According to HSE, AlGaPZr6 (P-6) has a longitudinal speed of sound in a polycrystal of 5.952 km/s, a transverse speed of sound in a polycrystal of 3.384 km/s and an elastic Debye temperature of 411.9 K.